Simulation summary

NaCuS (space group P4/nmm, #129), (001) plane strained biaxially by +2%; PBEsol (remark: without LO-TO splitting); highest phonon wavenumber at q = 0 (without LO–TO splitting) 266 cm⁻¹
WMo (space group Cmmm, #65), (001) plane strained biaxially by -3%; PET-OMat-S (machine-learned potential) (remark: without LO-TO splitting); highest phonon wavenumber at q = 0 (without LO–TO splitting) 244 cm⁻¹